Calculated properties

Calculations on C12H8Cl2CoN4 in Fdd2, orthorhombic with r2SCAN+rVV10 yield an average Bader volume per Co atom of 9.9 Å3, an average Bader volume per C atom of 10.3 Å3, an average Bader volume per N atom of 17.4 Å3, an average Bader volume per H atom of 5.9 Å3 and an average Bader volume per Cl atom of 28.6 Å3.
With r²SCAN, we obtain for Au2Pd3Ti4 in C2/m, monoclinic an average QTAIM charge of Ti of 1.33 e, an average QTAIM charge of Pd of -0.90 e and an average QTAIM charge of Au of -1.30 e.